Computed values

SiHCl₃ on Ru/Si-terminated CsCl-type RuSi(110) precovered with 12.3 F atoms per square nanometre, 0.97 nm² cell by optB88-vdW//rev-vdW-DF2 (remark: the same calculation in rev-vdW-DF2 missed its lab check on clean surfaces; the surface itself rearranges; the layer rearranges into a lower form than its reference; may include a further rebuilding of the surface) => adsorption energy (negative if bound) -0.59 eV
cubic Y2O3 (Ia-3), F on O's site next to a vacancy of Y, charge -1, spin 1/2, on the Y site with 6 O at a mean 2.28 Å, about C1 symmetry, nucleus: F with 3 Y at 2.26 to 2.41 Å, part of the defect, 5.05 Å from the atom with the most spin by r²SCAN on HSE06 geometries (remark: this charge is never the stable one) => net spin on the atom (in its Voronoi cell) 0.000 electrons
polar orthorhombic Hf₀.₅Zr₀.₅O₂ (space group Pca2_1) with 6.25% of the cations replaced by Al and 6.25% by Ta, (001) film at 0% biaxial strain, one quasi-random Hf14Zr14Al2Ta2O64 cell, uniform polarization reversal through the tetragonal structure by PBEsol (remark: not checked against measurements; the tetragonal structure is distorted) => switching barrier 41.2 meV per formula unit, energy of the reversed state relative to the start, with the dopants left in place 2.9 meV per formula unit, spontaneous polarization (half the charge switched along c) 49.2 μC/cm²
Ge(100)-(2×1), with one Cl on each dimer atom, recoil ejection of Ge from the surface, kick along the outward normal to the Ge atom, which has 4 Ge-Ge bonds to the surface and lies 3.28 Å below the highest atom, 1.28 nm² cell at 0 K, one trajectory after a recoil of 10.42 eV by r²SCAN molecular dynamics => gain in potential energy (at 100.35 fs) 5.87 eV, gain in potential energy (at 120.03 fs) 6.51 eV, gain in potential energy (at 141.93 fs) 7.30 eV, gain in potential energy (at 171.52 fs) 7.80 eV, gain in potential energy (at 202.78 fs) 7.70 eV, gain in potential energy (at 238.51 fs) 7.91 eV
amorphous In-Zn mixed oxide with a molar In-to-Zn ratio of 5:1, Zn atom (neighbours O at 1.90, 1.97, 2.00 and 2.11 Å; nearest metal In at 3.00 Å), defect-free, quenched sample 6 by LAK ΔSCF on r²SCAN geometries (remark: not checked against measurements; a learned potential made the glass) => core-level Zn 2p binding-energy shift (relative to its element's mean in the defect-free film) -0.09 eV
the reaction Ni(CH2CHCH2)(Cp)* → Ni(CH2CHCH)(Cp)* + H* on Ni/Si-terminated NiSi(111) precovered with 1.9 (Cp) per nm², 1.54 nm² cell by optB88-vdW//rev-vdW-DF2 (remark: the same calculation in rev-vdW-DF2 missed its lab check on clean surfaces' barriers; the clean surface was searched harder than the layer; the clean surface's cell may differ in width) => energy of the transition state less that on the clean surface, both relative to the gas -0.65 eV
α-cristobalite SiO2(101) with 4.9 single silanols per nm², band of the rock of CH3 bonded to N (mixed with the antisymmetric N-C stretch of CH3 bonded to N; the 3rd highest in wavenumber of 3 such; 6 modes per cell) at the reacting site after the step La-O-H* + Hf(NMe2)4 → La-O-Hf(NMe2)3* + HNMe2 (earlier: LaCp3 binds at O-H and loses Cp as CpH, then H2O replaces the grafted group's Cp with OH, releasing CpH (twice)), 1.6 nm² cell by r²SCAN+rVV10 (remark: such values missed their lab check in r2SCAN+rVV10; other bonds also changed, which the equation doesn't show; the product may have lower forms) => harmonic wavenumber (intensity-weighted mean) 1080 cm-1, harmonic wavenumber with D in place of H 833 cm-1
clean (101̄0)-oriented β-Si₃N₄ surface, etch step F2(g) → 2 F (each on 1 Si), with the surface's N-Si and N-Si and N-Si parted (F2 breaking its F-F bond), 1.32 nm² cell by r²SCAN+rVV10 => highest occupied level of the slab (before the step, relative to vacuum) -5.13 eV, lowest unoccupied level of the slab (before the step, relative to vacuum) -3.27 eV, change in the cell's outward dipole (with the products adsorbed, from the surface before the step) 0.04 e Å
tetragonal GaAlSb₂ (P4̄m2), substitutional nitrogen impurity at the antimony site (N_Sb), an ordered alloy by r²SCAN+rVV10 with HSE06 band edges => highest stable charge 0.00 e
a-SiBCN containing 8 at.% H (Si₂₈B₂₄N₅₄C₈H₁₀ cell), reaction Si-C + CH3OH → Si-OCH3 + H-C of one molecule with one Si-C bond, at one 1.93 Å bond picked for a low transition state, with the attacked Si bonded to 3 N and 1 C, and the leaving C to 2 B and 2 Si at angles of 95°, 112° and 129° to the bond by PBE0-D3(BJ) on r²SCAN+rVV10 geometries (remark: barely checked against measurements; the glass is a bond-switching model; this glass's gap and easiest reactions may be those of defects; probably about 0.2 eV too low, to judge by coupled cluster on molecules) => transition-state energy (relative to the free gas and the empty glass) 0.76 eV, activation barrier (from the molecule's lowest state beside the bond) 1.12 eV
ferroelectric Pca2_1 ZrO₂(111) film sandwiched between Ru(0001) electrodes under short-circuit conditions, 6 cation planes thick, hcp Ru strained to fit the film, abrupt single-domain model, polarization counted from cubic fluorite, polarized from bottom to top, with one O vacancy just above cation plane 5 from the bottom (by its place in the cubic fluorite), on a site that is fourfold in the bulk, one per 46 Å², neutral cell, planes counted from the interface that the polarization points away from by r²SCAN+rVV10 (remark: not checked against measurements) => defect-induced band shift relative to the Fermi level in cation plane 1 -0.09 eV, defect-induced band shift relative to the Fermi level in cation plane 2 -0.24 eV, defect-induced band shift relative to the Fermi level in cation plane 3 -0.43 eV, defect-induced band shift relative to the Fermi level in cation plane 4 -0.66 eV, defect-induced band shift relative to the Fermi level in cation plane 5 -0.46 eV, defect-induced band shift relative to the Fermi level in cation plane 6 -0.10 eV
clean Mo(110), ordered monolayer of the phosphonic acid C7H9O3P (R-PO(OH)2 → RPO3H* + ½ H2, R = benzyl), 4.09 molecules per nm², 2 per cell by optB88-vdW on rev-vdW-DF2 geometries (remark: not checked against measurements) => reaction energy per molecule (from the uncoated surface and the gas, negative if favourable) -3.46 eV